Calculated properties

At the RPBE//rev-vdW-DF2 level, the reaction RuO(Cp)* → RuO* + (Cp)* on Ru(0001) (remark: only an estimate, as no saddle converged) shows a reaction barrier measured from the adsorbed reactant of 1.37 eV.